First-principles data

wurtzite AlN (P63mc), Hg on Al's site, in its lowest form at each charge; DD-r2SCAN (remark: not checked against measurements); relaxation volume (charge 0): 11.1 Å³; slope of the formation energy with tensile biaxial strain in the (001) plane (charge 0): -263 meV/%; slope of the formation energy with tensile strain under uniaxial stress along [100] (charge 0): -94 meV/%
Ni2Si (Pnma), off-center H on Ni's site, the 4c Ni site whose nearest neighbor is Si at 2.32 Å; DFT-r2SCAN; relaxation volume (192-site supercell): -1.2 Å³; distance from the defect atom to the nearest Ni atom: 1.59 Å; displacement of the H defect atom from the center of its site: 1.19 Å; Bader charge of the H defect atom: -0.19 e
wurtzite GaN, Re atom occupying a Ga lattice site (Re_Ga), most favourable atomic arrangement for each defect charge; DFT-r2SCAN (remark: not checked against measurements); relaxation volume (charge +1, Fermi level at the valence band top): 4.6 Å³; relaxation volume (charge +1, Fermi level at the conduction band bottom): 10.3 Å³; slope of the formation energy with tensile biaxial strain in the (001) plane (charge +1, Fermi level at the valence band top): -149 meV/%; slope of the formation energy with tensile strain under uniaxial stress along [100] (charge +1, Fermi level at the valence band top, minimum over orientations): -59 meV/%; slope of the formation energy with tensile strain under uniaxial stress along [100] (charge +1, Fermi level at the valence band top, maximum over orientations): -46 meV/%
HfO2 (Pca21), Al–vacancy defect pair (Al_Hf–V_O), most favourable atomic arrangement for each defect charge; DD-r2SCAN (remark: not checked against measurements); relaxation volume (charge +1, Fermi level at the valence band top): -0.7 Å³; relaxation volume (charge +1, Fermi level at the conduction band bottom): 1.1 Å³; slope of the formation energy with tensile biaxial strain in the (001) plane (charge +1, Fermi level at the valence band top): 48 meV/%; slope of the formation energy with tensile strain under uniaxial stress along [100] (charge +1, Fermi level at the valence band top): -9 meV/%